Calculated properties

CCSD(T)//ωB97X-D3(BJ) predicts that the gas-phase dissociative electron attachment e⁻ + TaCl3(OMe) → TaCl2(OMe)⁻ + Cl (remark: not checked against measurements) has a thermodynamic energy threshold E_thr at 0 K of 3.33 eV.
ωB97X-D3(BJ) gives gaseous Ti(NH2NH)(CH3)2Cp a μ_tot of 3.01 D.
rev-vdW-DF2//r2SCAN+rVV10 gives the ligand transfer F* + HBr → Br* + HF, which hands Br to a top Si atom (originally bonded to 3 O and 1 F) on SiO₂(101) (α-cristobalite) with 4.9 F nm⁻² (1.63 nm² cell) (remark: r2SCAN+rVV10 missed its lab check on barriers) a reaction barrier with respect to the adsorbed reactant of 1.71 eV, a saddle-point energy relative to the separated reactants of 1.53 eV, a transition-state energy relative to the adsorbed products of 1.13 eV and a maximum energy climb along the path through desorption, from any state to a later one of 1.71 eV.
PBEsol ΔSCF on r2SCAN+rVV10 geometries predicts that a C atom (in C2H6N; bonded to 3 H and N; C-N 1.42 Å) of the adsorbed product of the step Ti(NMe2)4 → Ti(NMe2)3* + NMe2* on bare AlN(10-10) (coverage 1.08 per nm²) (remark: not checked against measurements; the product may have lower forms) has a core-level C 1s binding-energy shift relative to C bonded to 3 H and N in gaseous Ti(NMe2)4, a mean over 8 such atoms of -0.28 eV.
r2SCAN on PBEsol geometries gives Ta-site W at an edge dislocation with b ∥ ⟨100⟩ in tantalum (space group Im3̄m) (Burgers vector ⟨100⟩, line along ⟨011⟩, glide plane (011), one defect per 9.3 Å of line) (remark: this method missed its lab check) a dislocation binding energy Eb (Eb > 0 means attraction) of 0.14 eV.
hybrid DFT (HSE06) gives a Si atom (bonded to 4 O at 1.58 to 1.64 Å; 3.9 Å from the defect's centre; 0.5 Å into the amorphous SiO2 from the interface) at interstitial H (charge +1; 1.0 Å into the amorphous SiO2 from the interface) in a stack of orthorhombic Hf0.5Zr0.5O2(100) on amorphous SiO2 (remark: one small model of the interface; the alloy is an ordered stand-in) a ground-state intrinsic atomic orbital (IAO) charge on the silicon atom of 1.76 e.
r2SCAN ΔSCF on r2SCAN+rVV10 geometries gives a C atom (bonded to 3 H and N; one of 4 alike) of intact adsorbed SiH2(NMe2)2 on hydroxylated monoclinic HfO2(-111), with 2.3 terminal OH and 2.3 bridging OH per nm² (coverage 0.76 per nm²) (remark: not checked against measurements; a bond of the surface opens) a core-level C 1s binding-energy shift (relative to C bonded to 3 H and N in gaseous SiH2(NMe2)2) of -0.79 eV, an initial-state part of the C 1s shift (relative to C bonded to 3 H and N in gaseous SiH2(NMe2)2) of 0.19 eV and a final-state (screening) part of the C 1s shift (relative to C bonded to 3 H and N in gaseous SiH2(NMe2)2) of -0.98 eV.
r2SCAN+rVV10 on r2SCAN geometries predicts that (011̄2) cleavage through a layer of substitutional Sc on Al sites in alumina (space group R3̄c) (corundum-type structure, 2.05 Sc per nm² or 1 per 2 primitive cells of the plane, neutral cell, cut between atomic planes 1.35 Å apart, with O outermost on both sides) (remark: not checked against measurements) has a change in rigid work of separation per Sc atom relative to the pure crystal of -0.88 eV, a maximum traction under rigid separation (estimated at the r2SCAN peak-traction opening) of 41.7 GPa and a relative change in peak traction compared with the pure crystal, estimated at the r2SCAN peak opening of -5.9 %.